DFT results

[PBE0-D3(BJ)//ωB97X-D3(BJ)] gaseous Ir(N2)⁺, triplet, cation of: (dinitrogen)iridium (remark: the singlet is spin-contaminated, so the true gap is probably about twice this): electronic energy of the singlet relative to the triplet = 0.23 eV
[B2GP-PLYP-D3(BJ)//ωB97X-D3(BJ)] gaseous Ga(AsH3)⁻, triplet, anion of: (arsine)gallium (remark: the singlet is spin-contaminated, so the true gap is probably about twice this): electronic energy of the singlet relative to the triplet = 0.13 eV
[B2GP-PLYP-D3(BJ)//ωB97X-D3(BJ)] gaseous WFCl3, name: trichlorofluorotungsten (remark: the singlet is spin-contaminated, so the true gap is probably about twice this): electronic energy of the singlet relative to the triplet = 0.33 eV
[r2SCAN-D4//ωB97X-D3(BJ)] gaseous RhCl(OH)⁺, triplet, cation of: chloro(hydroxo)rhodium (remark: the singlet is spin-contaminated, so the true gap may differ much): electronic energy of the singlet relative to the triplet = 0.17 eV
[ωB97M-V//ωB97X-D3(BJ)] gaseous TiEt⁻, triplet, anion of: ethyltitanium (remark: the singlet is spin-contaminated, so the true gap is probably about twice this): electronic energy of the singlet relative to the triplet = 0.42 eV
[r2SCAN-D4//ωB97X-D3(BJ)] gaseous IrCl3(NH2)⁻, triplet, anion of: amidotrichloroiridium (remark: a ground state's spin is unsure): electronic energy of the singlet relative to the triplet = 0.17 eV
[r2SCAN-D4//ωB97X-D3(BJ)] gaseous Mo(NtBu)H⁻, triplet, anion of: (tert-butylimido)hydridomolybdenum (remark: the singlet is spin-contaminated, so the true gap is probably about twice this; a ground state's spin is unsure): electronic energy of the singlet relative to the triplet = 0.13 eV
[PBE0-D3(BJ)//ωB97X-D3(BJ)] gaseous WO(OMe)⁻, triplet, anion of: methoxooxotungsten (remark: the singlet is spin-contaminated, so the true gap is probably about twice this; a ground state's spin is unsure): electronic energy of the singlet relative to the triplet = 0.26 eV